Calculated properties

Hf₂Sn (I4/mcm) / PBEsol / shear modulus (Hill average): 68.93 GPa / Young's modulus (Hill average): 174.6 GPa / elastic constant C11: 199.2 GPa / elastic constant C12: 92.83 GPa / elastic constant C13: 73.39 GPa / elastic constant C33: 246.5 GPa
Cu3Au5 (Amm2) / EAM (force field) / shear modulus (Hill average): 40.08 GPa / Young's modulus (Hill average): 113.2 GPa / highest zone-centre vibration of the computed cell: 193.3 cm⁻¹ / energy of mixing from Cu and Au in the P63/mmc structure: -88.27 meV/atom / Poisson's ratio (Hill average): 0.413 / longitudinal speed of sound in a polycrystal: 4.014 km/s
Pb₃S₂Se (P2₁/m) / PET-MAD-S 1.6 (machine-learned potential) / shear modulus (Hill average): 25.46 GPa / Young's modulus (Hill average): 65.84 GPa / Poisson's ratio (Hill average): 0.293 / longitudinal speed of sound in a polycrystal: 3.371 km/s / transverse speed of sound in a polycrystal: 1.825 km/s / elastic Debye temperature: 200.4 K
Co5NiCu4 (P3m1) / PET-OMat-S (machine-learned potential) / shear modulus (Hill average): 69.91 GPa / Young's modulus (Hill average): 184.0 GPa / elastic constant C11: 282.8 GPa / elastic constant C12: 138.8 GPa / elastic constant C13: 89.46 GPa / elastic constant C33: 301.6 GPa
Ni₈SnAs₂ (P1̄) / PET-OMat-S (machine-learned potential) / shear modulus (Hill average): 40.27 GPa / Young's modulus (Hill average): 111.7 GPa / Poisson's ratio (Hill average): 0.387 / longitudinal speed of sound in a polycrystal: 4.944 km/s / transverse speed of sound in a polycrystal: 2.127 km/s / elastic Debye temperature: 308.1 K
Cd₃Hg₂STe₄ (P1) / SevenNet-l3i5+D3(BJ) (machine-learned potential) / shear modulus (Hill average): 11.11 GPa / Young's modulus (Hill average): 30.49 GPa / Poisson's ratio (Hill average): 0.373 / longitudinal speed of sound in a polycrystal: 2.900 km/s / transverse speed of sound in a polycrystal: 1.307 km/s / elastic Debye temperature: 137.2 K
CsMo₃Te₃ (P6₃/m) / SevenNet-l3i5+D3(BJ) (machine-learned potential) / shear modulus (Hill average): 12.87 GPa / Young's modulus (Hill average): 33.28 GPa / elastic constant C11: 28.43 GPa / elastic constant C12: 15.55 GPa / elastic constant C13: 16.00 GPa / elastic constant C33: 134.2 GPa
Na₆H₂Cl₃F (Cm) / SevenNet-l3i5 (machine-learned potential) / shear modulus (Hill average): 13.16 GPa / Young's modulus (Hill average): 32.91 GPa / highest zone-centre vibration of the computed cell: 794.5 cm⁻¹ / energy of mixing from Na3HF2 and Na3HCl2 in the P-3m1 structure: 31.98 meV/atom / Poisson's ratio (Hill average): 0.250 / longitudinal speed of sound in a polycrystal: 4.506 km/s
Ni₁₂AlAgCu₂ (P1̄) / EAM (force field) / shear modulus (Hill average): 57.01 GPa / Young's modulus (Hill average): 149.7 GPa / highest zone-centre vibration of the computed cell: 332.8 cm⁻¹ / energy of mixing from Ni6AgCu and Ni6AlCu in the C2/m structure: -0.279 meV/atom / Poisson's ratio (Hill average): 0.313 / longitudinal speed of sound in a polycrystal: 4.951 km/s
RhNi₂Zn₃ (P4/mmm) / MACE-MPA-0 (machine-learned potential) / shear modulus (Hill average): 55.18 GPa / Young's modulus (Hill average): 147.0 GPa / elastic constant C11: 170.9 GPa / elastic constant C12: 134.5 GPa / elastic constant C13: 127.3 GPa / elastic constant C33: 190.4 GPa
Zr₂SiGeO₈ (I4̄m2) / r2SCAN / shear modulus (Hill average): 98.01 GPa / Young's modulus (Hill average): 255.9 GPa / energy of mixing from ZrSiO4 and ZrGeO4 in the I41/amd structure: 6.471 meV/atom / Poisson's ratio (Hill average): 0.305 / longitudinal speed of sound in a polycrystal: 8.369 km/s / transverse speed of sound in a polycrystal: 4.430 km/s
Ba₃Cu₄Sb₄ (C2/m) / PET-MAD-S 1.6 (machine-learned potential) / shear modulus (Hill average): 29.05 GPa / Young's modulus (Hill average): 73.11 GPa / Poisson's ratio (Hill average): 0.258 / longitudinal speed of sound in a polycrystal: 3.703 km/s / transverse speed of sound in a polycrystal: 2.113 km/s / elastic Debye temperature: 233.7 K